DFT results

With r2SCAN+U, we obtain for K3FeO4 (Pnma) a density of 2.90 g/cm³ and an energy above competing phases of 14 meV/atom.